Simulation summary

Within PBEsol, the Ni_Zn defect (site 5 of 5) in trigonal Cd3Zn5O8 (P3m1) (1 in 15) (remark: doubtful: the moment doesn't fit the electron count, so bands are partly filled on this k-mesh) is found to have a net spin magnetic moment per cell of 2.125 μ_B and a largest single-site spin moment (m_max) of 1.574 μ_B.
Within PBEsol, the Sn_Ge defect in monoclinic KGeH3 (P2_1/m) (1 in 6) is found to have an energy of substitution of 0.31 eV.
Within PBEsol, the Y_Ag^{0} defect in hexagonal CaY2Ag6 (P6/mmm) (27-atom cell) is found to have a mean density of states in a window of roughly ±0.4 eV centred on EF of 0.638 states/eV per atom.
The Zn_Co defect in cubic MgIrCoAl (F-43m) (1 in 8) was studied in optB86b-vdW, where its mean density of states in a window of roughly ±0.4 eV centred on EF equals 0.534 states/eV per atom, its degree of spin polarisation around EF equals -7.70 %, its net spin magnetic moment per cell equals 0.560 μ_B and its largest single-site spin moment (m_max) equals 0.573 μ_B.